Simulation summary

Crystal & Symmetry & System & Method & Result \\
\hline
LaYMn2Ru2P4 & C222 & - & PBEsol & average DOS within approximately ±0.4 eV of the Fermi level 0.626 states/eV per atom; modulus of rigidity (Hill average) 95.60 GPa; aggregate Young's modulus Y (VRH) 235.3 GPa; frequency of the highest optical mode at Γ in the computed cell 446.0 cm^-1; alloy formation enthalpy from the I-4m2 parent compounds LaMnRuP$_{2}$ and YMnRuP$_{2}$ 12.66 meV per atom; Hill-averaged Poisson ratio 0.231 \\
HfZr$_{2}$Rh$_{6}$Ga$_{3}$ & #71 & - & HSE06 & average DOS within approximately ±0.4 eV of the Fermi level 0.227 states/eV per atom \\
Mn$_{2}$Pt$_{3}$Cu & #123 & - & r²SCAN & average DOS within approximately ±0.4 eV of the Fermi level 0.452 states/eV per atom; modulus of rigidity (Hill average) 78.10 GPa; aggregate Young's modulus Y (VRH) 205.3 GPa; frequency of the highest optical mode at Γ in the computed cell 243.0 cm^-1; maximum atom-resolved spin moment 4.089 Bohr magnetons; Hill-averaged Poisson ratio 0.315 \\
Co$_{3}$NiSi$_{8}$ & #221 & ε$_{biax}$ = +4.5% in the (110) plane & r2SCAN+rVV10 & average DOS within approximately ±0.4 eV of the Fermi level 0.288 states/eV per atom; E$_{strain}$ 44.94 meV per atom; mean in-plane stress σ$_{∥}$ (positive = tensile) 11.44 GPa \\